At the r²SCAN+rVV10 level, Be8K5Rb3O12 (No. 6) shows an E_form of -2.33 eV/atom.

At the r²SCAN+rVV10 level, InRb2Br5 (No. 63) shows an E_form of -1.51 eV/atom.

At the r²SCAN level, half-Heusler CdLiSb shows an E_form of -0.48 eV/atom.

At the r²SCAN level, ZnBaPF (No. 129) shows an E_form of -2.11 eV/atom.